First-principles data

Calculations on a 2D sheet of BiInTe3 with DFT-LDA (remark: doubtful) yield an EA of 4.8 eV.

Calculations on Bi2RuFeO6 (space group P4/mmm) with GGA-PBEsol yield a mean density of states in a window of roughly ±0.2 eV centred on E_F of 0.459 states/eV per atom, a spin polarization near the Fermi level of -49.14 % and a largest local spin magnetic moment μ_spin of 3.326 μ_B.

With DFT-LDA, we obtain for monoclinic Na2H2OSe (space group Pm, monoclinic) (at 8 GPa) a unit-cell parameter a of 3.409 Å, a b-axis length of 3.649 Å, a unit cell dimension c of 5.751 Å, a mass per unit volume of 3.368 g/cm^3, a ⟨d_NN⟩ of 1.566 Å and a minimum distance from H to its nearest neighbors of 0.978 Å.

With GGA-PBEsol, we obtain for TiWTe8 (space group P422) (+2.4% biaxial strain in the (001) plane) an out-of-plane strain ε_⊥ for the (001) orientation of -0.850 %.